Calculated properties

CsC in Pnma, B substituting for C (6-fold site), 1 in 16 by PBEsol (remark: doubtful: the cell isn't fully relaxed) → substitutional energy 2.12 eV
CdPb2Se3(10-10) surface in #164, 7.3 Å slab by PBEsol → surface energy 0.43 J m⁻²
thortveitite-type In2Si2O7, B-for-Si substitution, site fraction 1/8 by r²SCAN (remark: doubtful) → theoretical width of the largest electronic gap close to EF 2.392 eV
ZnCuPdCa(11-20) surface in #160, 6.4 Å slab by vdW-DF-C09 (remark: doubtful: it includes the strain energy of another functional's geometry) → surface energy 1.44 J m⁻²